Task: estimate the HSE06 hybrid DFT result for an added O atom (bonded to 4 Ga at 1.98 to 2.22 Å; 1.4 Å into the GaN from the interface at the Ga face (0001) of GaN) at an N vacancy with added O (charge 0; spin moment 1 μB; 1.4 Å into the GaN from the interface at the Ga face (0001) of GaN) in a stack of SiO₂ on polar GaN surfaces (remark: one small model of the interface).
Answer: IAO-derived net atomic charge q(O) in the ground state -0.71 e

Task: estimate the HSE06 hybrid DFT result for an O atom (bonded to 2 Si at 1.61 to 1.63 Å with an angle of 142°; 3.0 Å from the defect's centre; 1.3 Å into the amorphous SiO2 from the interface) at a Si dangling bond (backed by three O) (charge 0; spin moment 1 μB; 1.2 Å into the amorphous SiO2 from the interface) in a stack of (111)Si/SiO₂ structure (model no. 2) (remark: one small model of the interface).
Answer: IAO-derived net atomic charge q(O) in the ground state -0.91 e

Task: estimate the HSE06 hybrid DFT result for an O atom (bonded to 1 H at 0.97 Å and 2 In at 2.08 to 2.19 Å; bonded to the added H; 3.2 Å into the amorphous In2O3 from the interface) at an In vacancy with added 3 H (charge +2; 3.5 Å into the amorphous In2O3 from the interface) in a stack of a-HfO₂ on a-In₂O₃ (remark: one small model of the interface; includes a wider rearrangement of the stack).
Answer: IAO-derived net atomic charge q(O) in the ground state -0.79 e

Task: estimate the HSE06 hybrid DFT result for an O atom (bonded to 2 Al at 1.80 to 1.83 Å and 1 Zr at 2.17 Å; 4.7 Å from the defect's centre; 0.1 Å into the amorphous ZrO2 from the interface) at an O vacancy (charge +2; 0.9 Å into the amorphous Al2O3 from the interface) in a stack of a-ZrO₂ on a-Al₂O₃ (remark: one small model of the interface; includes a wider rearrangement of the stack; atoms move off their sites).
Answer: IAO-derived net atomic charge q(O) in the ground state -0.89 e

Task: estimate the HSE06 hybrid DFT result for an added O atom (bonded to 1 H at 0.96 Å and 1 Si at 1.64 Å with an angle of 119°; 0.4 Å into the amorphous SiO2 from the Si0.75Ge0.25/SiO2 interface at the channel's upper face) at a Si dangling bond (backed by one Ge, one O and one Si) with added OH (charge 0; 0.2 Å into the amorphous SiO2 from the Si0.75Ge0.25/SiO2 interface at the channel's upper face) in a stack of HfO2/SiO2 on Si0.75Ge0.25(001) strained to Si (remark: one small model of the interface; the alloy is an ordered stand-in).
Answer: IAO-derived net atomic charge q(O) in the ground state -0.83 e

Task: estimate the HSE06 hybrid DFT result for an O atom (bonded to 3 Al at 1.81 to 1.88 Å; 5.4 Å from the defect's centre; 3.2 Å into the amorphous Al2O3 from the interface at the Ga face (0001) of GaN) at an O vacancy (charge 0; 1.1 Å into the amorphous Al2O3 from the interface at the Ga face (0001) of GaN) in a stack of Al2O3 on GaN(0001) (remark: one small model of the interface; the glass has partly ordered).
Answer: IAO-derived net atomic charge q(O) in the ground state -0.89 e

Q: What does HSE06 hybrid DFT give for an O atom (bonded to 1 H at 0.96 Å and 2 Ga at 1.86 to 1.99 Å; bonded to the added H; 3.7 Å into the amorphous InGa3Zn2O8 from the interface) at an O vacancy with added H (charge +3; 4.2 Å into the amorphous InGa3Zn2O8 from the interface) in a stack of amorphous HfO2 on amorphous InGa3Zn2O8 (remark: one small model of the interface; includes a wider rearrangement of the stack; atoms move off their sites; the passivant doesn't stay bonded at the defect)?
A: The IAO-derived net atomic charge q(O) in the ground state is -0.71 e.